We ran DFT-r2SCAN on SrCo4B4 (P42/n) and found that its stiffness coefficient c11 is 321 GPa, its stiffness coefficient c12 is 123 GPa, its stiffness coefficient c13 is 112 GPa, its stiffness coefficient c33 is 476 GPa, its stiffness coefficient c44 is 113 GPa and its stiffness coefficient c66 is 110 GPa.
We ran r2SCAN+rVV10 shifted to the HSE06 gap on BaSrOTe (Cmcm) and found that its long-wavelength index of refraction is 2.17, its high-frequency relative permittivity is 4.69, its index of refraction n for 589 nm light is 2.28, its long-wavelength refractive-index anisotropy is 0.039, its optical birefringence at 589 nm is 0.058 and its V-number is 13.
We ran r2SCAN+U shifted to the HSE06 gap on MgTi₄O₈ (P1) and found that its long-wavelength index of refraction is 2.38, its high-frequency relative permittivity is 5.64, its index of refraction n for 589 nm light is 2.21, its long-wavelength refractive-index anisotropy is 0.326, its optical birefringence at 589 nm is 1.350 and its direct absorption onset at α = 1 μm⁻¹ is 1.57 eV.
We ran r2SCAN+U on CaMoO₃ (P1̄) and found that its magnetization M is 0.00 μ_B/atom.
When ZrVI₆ (P3̄1m) is calculated with r2SCAN+U+rVV10 shifted to the HSE06 gap, the long-wavelength index of refraction is 2.36, the high-frequency relative permittivity is 5.57, the index of refraction n for 589 nm light is 2.86, the long-wavelength refractive-index anisotropy is 0.254, the optical birefringence at 589 nm is 0.961 and the direct absorption onset at α = 1 μm⁻¹ is 2.21 eV.
When KAgZn₂Cl₆ (C2/c) is calculated with r2SCAN+rVV10, the mh* at 8° from [101̄] is 3.8 mₑ, the effective mass of holes in the b direction is 10 mₑ and the mh* at 29° from [101] is 12 mₑ.
When BaCaCoO4 (P21/m) is calculated with r2SCAN+U, the calculated band gap is 1.91 eV.
We ran r2SCAN shifted to the HSE06 gap on LiBiGe2O6 (C2/c) and found that its long-wavelength index of refraction is 1.91, its high-frequency relative permittivity is 3.65, its index of refraction n for 589 nm light is 1.96, its long-wavelength refractive-index anisotropy is 0.048, its optical birefringence at 589 nm is 0.048 and its V-number is 26.